Calculated properties

[DFT-r2SCAN] SiO₂ (space group P6₄22) (remark: doubtful): hole effective mass (harmonic mean over directions) = 2.971 mₑ
[r2SCAN+D3(BJ)-ATM] Nb₂Mo₂O₁₁ (space group R3̄m), cell parameters taken from V₂Mo₂O₁₁ (remark: doubtful): hole effective mass (harmonic mean over directions) = 1.983 mₑ
[TPSS] Cs₂PbO₃ (space group Cmc2₁), at a pressure of 1 GPa (remark: doubtful): hole effective mass (harmonic mean over directions) = 3.068 mₑ
[DFT-PBE] CrNbO₄ (space group Cmcm) (remark: not the ground state; doubtful): hole effective mass (harmonic mean over directions) = 2.330 mₑ
[PBE+D3] KAuO2 (space group Cmcm), +2% uniaxial strain along [001], other dimensions held (remark: doubtful): hole effective mass (harmonic mean over directions) = 2.209 mₑ
[PW91] Cd₃S₂Se (space group Cm): hole effective mass (harmonic mean over directions) = 0.272 mₑ
[revPBE] CsAgF₂ (space group R3̄m) (remark: doubtful): hole effective mass (harmonic mean over directions) = 2.992 mₑ
[vdW-DF2] Mg3HgSTe3 (space group Pmm2), +0.5% uniaxial strain along [100]: hole effective mass (harmonic mean over directions) = 0.343 mₑ
[DFT-r2SCAN] ScAl₃O₆ (space group Cm), cell parameters taken from ScGa₃O₆: hole effective mass (harmonic mean over directions) = 1.392 mₑ
[DFT-PBE] Zn₂ZrTiO₆ (space group C2/m), (001) biaxial strain, ε = +2% (remark: doubtful): hole effective mass (harmonic mean over directions) = 1.940 mₑ
[DFT-PBE] Na3AgH4O4 (space group Cm) (remark: doubtful): hole effective mass (harmonic mean over directions) = 2.664 mₑ
[GFN1-xTB (tight binding)] GeSi₅ (space group P3m1), (0001) biaxial strain, ε = -1%: hole effective mass (harmonic mean over directions) = 0.360 mₑ, E_strained − E_unstrained = 2.574 meV atom⁻¹, average in-plane stress (σxx + σyy)/2 (tensile > 0) = -1.871 GPa
[DFT (LDA)] CdSnO₃ (space group C2/m), (100) biaxial strain, ε = -0.8% (remark: doubtful): hole effective mass (harmonic mean over directions) = 1.080 mₑ
[optB86b-vdW] SnF₂Br₂ (space group Cmmm), (010) biaxial strain, ε = +2.4% (remark: doubtful): hole effective mass (harmonic mean over directions) = 4.343 mₑ
[rSCAN] fluorite CdF2 (space group Fm-3m), at 4 GPa: hole effective mass (harmonic mean over directions) = 2.728 mₑ
[DFT-PBE] SnSSe, sheet, uniaxially strained in-plane by +2.25%, normal to a shortest lattice vector, remaining dimensions unchanged: hole effective mass (harmonic mean over directions) = 0.385 mₑ, E_strained − E_unstrained = 3.872 meV atom⁻¹, uniaxial stress (tension positive) = 1.333 N/m
[PBEsol+D3] Ruddlesden-Popper Sr₂SnO₄ (space group I4/mmm): hole effective mass (harmonic mean over directions) = 1.323 mₑ
[DFT-PBE] RbSrLaMoO₆ (space group F4̄3m) (remark: doubtful): hole effective mass (harmonic mean over directions) = 2.072 mₑ
[DFT (LDA)] ordered In₀.₅Ga₀.₅S (space group P6̄m2): hole effective mass (harmonic mean over directions) = 0.303 mₑ, Hill-averaged shear modulus GH = 20.10 GPa, aggregate Young's modulus Y (VRH) = 50.79 GPa, elastic stiffness coefficient c11 = 99.57 GPa, elastic stiffness coefficient c12 = 30.33 GPa
[GLLB-SC] ordered Hg₀.₂₅Mg₀.₇₅S (space group P3m1): hole effective mass (harmonic mean over directions) = 0.573 mₑ
[PBE+D3] ordered Cd₀.₂Zn₀.₈Se (space group I4̄m2): hole effective mass (harmonic mean over directions) = 0.213 mₑ
[DFT (LDA)] B₄N₃P (space group R3̄m) (remark: doubtful): hole effective mass (harmonic mean over directions) = 1.029 mₑ
[rev-vdW-DF2] MnHfO₂Br₂ (space group Pmm2) (remark: doubtful): hole effective mass (harmonic mean over directions) = 1.691 mₑ
[PW91] Na₃CuCl₄ (space group P4̄3m) (remark: doubtful): hole effective mass (harmonic mean over directions) = 8.486 mₑ